Calculations on Ga3InN6Sc2 (space group P-3m1, #164) with GAM yield a direction-averaged hole mass mh (harmonic mean) of 0.710 m_e.

With r²SCAN, we obtain for BrCl3CsI2RbSn (space group C2, #5) (remark: doubtful) a direction-averaged hole mass mh (harmonic mean) of 1.187 m_e.